DFT results

r²SCAN predicts that Y2Zr4O11 (Cm) has a formation energy of -3.81 eV/atom.

HSE06 predicts that RbAl6Si2F27 (P-6m2) has a calculated energy gap of 9.35 eV.

RPBE gives YOs2B2(001) (I4/mmm) (remark: on (001), nearest to B and Os) an E_ads(dissociated N2, adjacent fragments, RPBE) of 0.91 eV.

HSE06 predicts that GaTi2(PO4)3 (R-3c) has a calculated min. direct gap of 3.67 eV and a density ρ of 3.18 g/cc.

r²SCAN predicts that La15AgO24(321) (I4/m) (remark: may be polar) has an E_surf of 1.03 J/m^2.

r²SCAN gives rhombohedral BN a formation energy of -1.38 eV/atom. Experiment gives it a formation enthalpy of -247.6 kJ/mol (r-BN (rhombohedral), 298 K, derived from measured w-BN to r-BN transformation enthalpy, transformation enthalpy calorimetry).

r2SCAN+U+rVV10 gives ThTaMoO6 (Pc) a largest atomic magnetic moment of 1.64 μ_B, a magnetization of 0.00 T and a lowest energy among non-FM spin configurations, referenced to FM of -18 meV per magnetic atom.

r²SCAN predicts that Pd2Th5O12 (Cmmm) has a bulk modulus B of 195 GPa.